Calculated properties

Task: estimate the LDA result for TeP2O6ClF (space group P3).
Answer: harmonic average of the effective mass of holes over crystal directions 2.664 m0

Task: estimate the MS1 result for Ge2SeTe (space group Pmc2_1).
Answer: harmonic average of the effective mass of holes over crystal directions 0.485 m0

Q: What does r2SCAN give for Cd6Mg4Se3STe6 (space group C2)?
A: The harmonic average of the effective mass of holes over crystal directions is 0.389 m0 and the ΔE_mix vs. I-4m2 Mg2Cd3Se2Te3 and I-4m2 Mg2Cd3S2Te3 is 0.451 meV atom⁻¹.

Task: estimate the HLE16 result for Sc2SiGeO7 (space group P2_1).
Answer: harmonic average of the effective mass of holes over crystal directions 2.719 m0

Task: estimate the TM result for InGaLu2O6 (space group C2/m) (remark: doubtful).
Answer: harmonic average of the effective mass of holes over crystal directions 2.746 m0

Task: estimate the BLYP result for CsCNSe (space group Pnma) (remark: doubtful).
Answer: harmonic average of the effective mass of holes over crystal directions 3.316 m0

Q: What does r2SCAN give for Al4PAsSb2 (space group Cm)?
A: The harmonic average of the effective mass of holes over crystal directions is 0.252 m0.

Task: estimate the r2SCAN+D3(BJ) result for a sheet of ScSCl (space group Pmmn) (1 layer).
Answer: harmonic average of the effective mass of holes over crystal directions 0.464 m0

Q: What does r2SCAN+SOC give for Rb2ZnGe (space group Cmcm)?
A: The harmonic average of the effective mass of holes over crystal directions is 1.315 m0.

Task: estimate the TASK result for NbSe2Cl2 (space group P-1).
Answer: harmonic average of the effective mass of holes over crystal directions 3.210 m0

Task: estimate the PBEsol result for TaRb3Se3Te (space group Cmc2_1).
Answer: harmonic average of the effective mass of holes over crystal directions 1.124 m0

Q: What does r2SCAN give for SrBaLi4O4 (space group C2/m) (remark: doubtful)?
A: The harmonic average of the effective mass of holes over crystal directions is 1.507 m0.

Q: What does PBEsol give for ZnBe3Te2S2 (space group Cmm2)?
A: The harmonic average of the effective mass of holes over crystal directions is 0.326 m0, the VRH shear modulus G is 42.23 GPa, the modulus of elasticity (Hill average) is 105.7 GPa, the ω_max(Γ) of the simulation cell is 566.0 cm⁻¹, the ΔE_mix vs. P-43m Be3ZnTe4 and P-43m Be3ZnS4 is 87.60 meV atom⁻¹ and the ν_VRH is 0.251.

Task: estimate the PBEsol result for Cs2SeO3 (space group P-3m1) (remark: doubtful).
Answer: harmonic average of the effective mass of holes over crystal directions 2.552 m0

Task: estimate the PBEsol result for Ag5NaAs2S8 (space group Pm).
Answer: harmonic average of the effective mass of holes over crystal directions 0.272 m0, optical transition energy (median) 3.798 eV and ΔE_mix vs. Pmn21 Ag3AsS4 and Pmn21 Na3AsS4 -3.873 meV atom⁻¹

Q: What does HLE17 give for NbMg4SbAs6 (space group Cm)?
A: The harmonic average of the effective mass of holes over crystal directions is 1.151 m0 and the optical transition energy (median) is 2.909 eV.